Computed values

crystal; space group; case; functional; result; lab value
LaMgSiO4F; C2/c, #15; -; r2SCAN+U ΔSCF, scaled to measurement; "Ce³⁺ 4f→5d_1 excitation energy 4.13 eV; Ce³⁺ 5d–4f emission energy 3.76 eV"; -
RbHfO3; Pm-3m; -; r²SCAN; "max. atomic moment 0.34 μ_B; saturation magnetization 0.16 T; Fermi-level spin polarization magnitude 100 %; lowest energy among non-FM spin configurations, referenced to FM 26 meV per magnetic atom"; -
ScAl(BO3)2; R-3, #148; -; HSE06; calculated bandgap 6.46 eV; -
Bi2Te3; R-3m; -; r2SCAN+rVV10; "mass per unit volume 6.98 g/cc; energy above the convex hull of competing phases 28 meV atom⁻¹; cohesive energy Ec 2.76 eV atom⁻¹"; density = 7.7 g/cm³ (tetradymite), cohesive energy = 2.34 eV per atom (heats of formation)
Ba23HgSb8(BO3)8; P3m1, #156; (11-20)-oriented surface; r²SCAN; specific surface energy 0.92 J m⁻²; -
RbTaCO; P4/nmm, #129; -; r²SCAN; volume 17.6 Å³ per atom; -
ThMnSi; Pnma; -; SCAN; volume 20.2 Å³ per atom; -
YCoGeO5; Pbam; -; r²SCAN; calculated smallest direct band-gap energy Eg,dir 1.58 eV; -